AlPtLa in Pnma was studied in DFT-r2SCAN, where its mean energy of a set of vacancies equals 1.36 eV. The (0001) surface of pyrophanite (MnTiO3) in R-3 (on: anion, u: Ti 3.4) was studied in r²SCAN+U with 3.4 eV on Ti, where its adsorption energy of H on an anion equals 0.51 eV.